Computed values

Formula  Case  Method  Remark  Result
amorphous 5:1:3 indium-gallium-zinc oxide  O atom (bonded to 1 Ga and 2 Zn; 3.34 Å from the defect) at an O vacancy (charge +2; the missing O was bonded to 1 In, 1 Ga and 2 Zn; nearest metals Zn at 2.0 Å, Zn at 2.3 Å, In at 2.6 Å, Ga at 2.9 Å and Ga at 3.2 Å)  LAK on r2SCAN geometries  such values missed their lab check; a learned potential made the glass; includes a lasting rearrangement of the glass  ¹⁷O quadrupole coupling constant (C_Q) 3.38 MHz
amorphous InGaZnO4 of low density (5.24 g/cm³)  O atom (bonded to 1 In and 2 Zn; 3.02 Å from the defect) at an O vacancy holding two H (charge +2; as one H on metal and a hydroxyl; the missing O was bonded to 2 Ga and 1 Zn; nearest metals Ga at 1.8 Å, Zn at 2.0 Å, Ga at 2.7 Å, Zn at 3.1 Å and Zn at 3.6 Å)  LAK on r2SCAN geometries  such values missed their lab check; a learned potential made the glass  ¹⁷O quadrupole coupling constant (C_Q) 4.17 MHz
amorphous 2:1:3 indium-gallium-zinc oxide  O atom (bonded to 3 In and 1 Zn; 3.16 Å from the defect) at an O vacancy holding one H (charge +1; as H on metal; the missing O was bonded to 1 In and 2 Zn; nearest metals Zn at 2.0 Å, Zn at 2.2 Å, In at 2.5 Å, Zn at 3.0 Å and In at 3.1 Å)  r2SCAN meta-GGA  such values missed their lab check; a learned potential made the glass  ¹⁷O quadrupole coupling constant (C_Q) 4.53 MHz; asymmetry parameter of the nuclear quadrupole interaction 0.53
amorphous In-Zn-O with In:Zn = 1:1  O atom (bonded to 3 In and 1 Zn; 3.34 Å from the defect) at an O vacancy (charge 0; the missing O was bonded to 2 In and 3 Zn; nearest metals Zn at 1.7 Å, In at 2.0 Å, Zn at 2.2 Å, Zn at 2.6 Å and In at 2.6 Å)  LAK on r2SCAN geometries  such values missed their lab check; a learned potential made the glass  ¹⁷O quadrupole coupling constant (C_Q) 2.54 MHz
Ga2O3 in the amorphous state  O atom (bonded to 3 Ga at 1.85 to 1.90 Å) (the higher in coupling of 2 such), defect-free, quenched sample 3  LAK on r2SCAN geometries  such values missed their lab check; a learned potential made the glass  ¹⁷O quadrupole coupling constant (C_Q) 5.06 MHz
amorphous 4:2:3 indium-gallium-zinc oxide  O atom (bonded to 2 In and 1 Zn at 1.95 to 2.12 Å), defect-free, quenched sample 3  r2SCAN meta-GGA  such values missed their lab check; a learned potential made the glass  ¹⁷O quadrupole coupling constant (C_Q) 6.06 MHz; asymmetry parameter of the nuclear quadrupole interaction 0.33
amorphous Ga-Zn-O with Ga:Zn = 5:1  O atom (bonded to 2 Ga and 1 Zn; 2.53 Å from the defect) at an O vacancy (charge 0; the missing O was bonded to 2 Ga and 1 Zn; nearest metals Ga at 1.6 Å, Ga at 1.8 Å, Zn at 2.5 Å, Ga at 3.0 Å and Ga at 3.3 Å)  LAK on r2SCAN geometries  such values missed their lab check; a learned potential made the glass  ¹⁷O quadrupole coupling constant (C_Q) 5.51 MHz
amorphous 1:3:2 indium-gallium-zinc oxide  O atom (bonded to 2 Ga at 1.81 to 1.82 Å), defect-free, quenched sample 5  HSE06 on r2SCAN geometries  such values missed their lab check; a learned potential made the glass; the sign means little, as η is near 1  ¹⁷O quadrupole coupling constant (C_Q) -5.37 MHz
amorphous 3:1:1 indium-gallium-zinc oxide  O atom (bonded to 3 In at 2.05 to 2.09 Å), defect-free, quenched sample 2  HSE06 on r2SCAN geometries  such values missed their lab check; a learned potential made the glass  ¹⁷O quadrupole coupling constant (C_Q) 3.85 MHz
amorphous In-Ga-Zn oxide (In:Ga:Zn = 1:3:6)  O atom (bonded to 3 Ga; 2.87 Å from the defect) at an O vacancy holding two H (charge 0; as two H on metals; the missing O was bonded to 1 Ga and 3 Zn; nearest metals Ga at 1.9 Å, Zn at 2.0 Å, Zn at 2.0 Å, Zn at 2.3 Å and Ga at 3.4 Å)  r2SCAN meta-GGA  such values missed their lab check; a learned potential made the glass  ¹⁷O quadrupole coupling constant (C_Q) 6.04 MHz; asymmetry parameter of the nuclear quadrupole interaction 0.37
amorphous 2:1:2 indium-gallium-zinc oxide  O atom (bonded to 1 In and 3 Zn; 3.77 Å from the defect) at interstitial H (charge +1; as a hydroxyl; nearest metals Zn at 2.4 Å, Zn at 2.5 Å, In at 2.8 Å, Ga at 3.0 Å and In at 3.1 Å)  r2SCAN meta-GGA  such values missed their lab check; a learned potential made the glass  ¹⁷O quadrupole coupling constant (C_Q) 2.10 MHz; asymmetry parameter of the nuclear quadrupole interaction 0.79
amorphous In-Ga-O with In:Ga = 1:2  O atom (bonded to 2 In and 1 Ga; to 2 In and 2 Ga without the defect; 2.33 Å from the defect) at an O vacancy holding one H (charge +1; as H on metal; the missing O was bonded to 1 In and 2 Ga; nearest metals Ga at 1.9 Å, Ga at 2.0 Å, In at 2.3 Å, In at 3.3 Å and Ga at 3.5 Å)  LAK on r2SCAN geometries  such values missed their lab check; a learned potential made the glass  ¹⁷O quadrupole coupling constant (C_Q) 5.31 MHz
In2O3 in the amorphous state  O atom (bonded to 4 In; 3.85 Å from the defect) at interstitial H (charge -1; as a hydroxyl; nearest metals In at 2.5 Å, In at 2.5 Å, In at 2.6 Å, In at 2.8 Å and In at 2.8 Å)  LAK on r2SCAN geometries  such values missed their lab check; a learned potential made the glass; it may ionize in a larger cell; metals trap two of the electrons, and in HSE06 such forms are almost never as stable as charge +1; includes a lasting rearrangement of the glass  ¹⁷O quadrupole coupling constant (C_Q) 2.46 MHz
amorphous In-Ga-Zn oxide (In:Ga:Zn = 10:1:1)  O atom (bonded to 4 In; 3.90 Å from the defect) at an O vacancy holding two H (charge +2; as one H on metal and a hydroxyl; the missing O was bonded to 4 In; nearest metals In at 2.1 Å, In at 2.2 Å, In at 2.3 Å, In at 2.3 Å and In at 3.4 Å)  LAK on r2SCAN geometries  such values missed their lab check; a learned potential made the glass; the sign means little, as η is near 1  ¹⁷O quadrupole coupling constant (C_Q) -2.33 MHz
amorphous In-Ga-O with In:Ga = 1:1  O atom (bonded to 2 In and 2 Ga; to 1 In and 2 Ga without the defect; 3.11 Å from the defect) at an O vacancy (charge +2; the missing O was bonded to 1 In and 3 Ga; nearest metals In at 2.0 Å, Ga at 2.3 Å, Ga at 2.5 Å, Ga at 2.6 Å and Ga at 2.9 Å)  LAK on r2SCAN geometries  such values missed their lab check; a learned potential made the glass  ¹⁷O quadrupole coupling constant (C_Q) -1.24 MHz
amorphous 2:1:1 indium-gallium-zinc oxide  O atom (bonded to 2 In and 1 Ga; 3.18 Å from the defect) at an O vacancy (charge 0; the missing O was bonded to 2 Ga and 1 Zn; nearest metals Ga at 1.4 Å, Ga at 1.5 Å, Zn at 2.1 Å, Ga at 2.8 Å and Ga at 3.7 Å)  r2SCAN meta-GGA  such values missed their lab check; a learned potential made the glass  ¹⁷O quadrupole coupling constant (C_Q) -4.52 MHz; asymmetry parameter of the nuclear quadrupole interaction 0.80
amorphous 1:2:1 indium-gallium-zinc oxide  O atom (bonded to 1 In, 1 Ga and 1 Zn; 2.98 Å from the defect) at an O vacancy (charge +2; the missing O was bonded to 2 Ga and 1 Zn; nearest metals Zn at 2.2 Å, Ga at 2.3 Å, Ga at 2.6 Å, Zn at 3.3 Å and Zn at 3.5 Å)  LAK on r2SCAN geometries  such values missed their lab check; a learned potential made the glass  ¹⁷O quadrupole coupling constant (C_Q) -3.95 MHz
amorphous In-Zn-O with In:Zn = 2:1  O atom (bonded to 4 In; 3.62 Å from the defect) at interstitial H (charge -1; as a hydroxyl; nearest metals Zn at 2.6 Å, In at 2.7 Å, In at 2.8 Å, Zn at 2.9 Å and In at 3.1 Å)  LAK on r2SCAN geometries  such values missed their lab check; a learned potential made the glass; it may ionize in a larger cell; metals trap two of the electrons, and in HSE06 such forms are almost never as stable as charge +1  ¹⁷O quadrupole coupling constant (C_Q) -1.58 MHz
amorphous 1:1:2 indium-gallium-zinc oxide  O atom (bonded to 2 In and 2 Zn; 3.03 Å from the defect) at an O vacancy holding one H (charge -1; as H on metal; the missing O was bonded to 1 In, 1 Ga and 2 Zn; nearest metals Zn at 2.1 Å, In at 2.3 Å, Zn at 2.3 Å, Ga at 2.5 Å and Ga at 3.4 Å)  HSE06 on r2SCAN geometries  such values missed their lab check; a learned potential made the glass; metals trap two of the electrons, and in HSE06 such forms are almost never as stable as charge +1; includes a lasting rearrangement of the glass  ¹⁷O quadrupole coupling constant (C_Q) 1.90 MHz
amorphous In-Ga oxide (In:Ga = 1:5)  O atom (bonded to 2 In and 2 Ga; 3.34 Å from the defect) at interstitial H (charge -1; as a hydroxyl; nearest metals Ga at 2.5 Å, In at 2.5 Å, Ga at 2.5 Å, Ga at 2.8 Å and In at 2.9 Å)  HSE06 on r2SCAN geometries  such values missed their lab check; a learned potential made the glass; metals trap two of the electrons, and in HSE06 such forms are almost never as stable as charge +1  ¹⁷O quadrupole coupling constant (C_Q) -4.54 MHz
amorphous In-Ga-O with In:Ga = 3:1  O atom (bonded to 1 In and 2 Ga; 3.00 Å from the defect) at an O vacancy holding two H (charge 0; as two H on metals; the missing O was bonded to 1 In and 2 Ga; nearest metals Ga at 1.9 Å, Ga at 2.0 Å, In at 2.3 Å, In at 3.2 Å and Ga at 3.2 Å)  LAK on r2SCAN geometries  such values missed their lab check; a learned potential made the glass  ¹⁷O quadrupole coupling constant (C_Q) 4.10 MHz
amorphous In-Zn-O with In:Zn = 1:3  O atom (bonded to 2 In and 2 Zn at 1.93 to 2.24 Å), defect-free, quenched sample 3  r2SCAN meta-GGA  such values missed their lab check; a learned potential made the glass  ¹⁷O quadrupole coupling constant (C_Q) 1.57 MHz; asymmetry parameter of the nuclear quadrupole interaction 0.61
amorphous In-Ga-O with In:Ga = 2:1  O atom (bonded to 3 In and 1 Ga; 3.00 Å from the defect) at interstitial H (charge -1; as a hydroxyl; nearest metals Ga at 2.3 Å, In at 2.6 Å, Ga at 2.7 Å, In at 3.0 Å and Ga at 3.5 Å)  LAK on r2SCAN geometries  such values missed their lab check; a learned potential made the glass; it may ionize in a larger cell; metals trap two of the electrons, and in HSE06 such forms are almost never as stable as charge +1; includes a lasting rearrangement of the glass  ¹⁷O quadrupole coupling constant (C_Q) 1.36 MHz
amorphous 2:2:1 indium-gallium-zinc oxide  O atom (bonded to 2 In and 1 Ga at 1.90 to 2.14 Å), defect-free, quenched sample 8  r2SCAN meta-GGA  such values missed their lab check; a learned potential made the glass  ¹⁷O quadrupole coupling constant (C_Q) 6.17 MHz; asymmetry parameter of the nuclear quadrupole interaction 0.36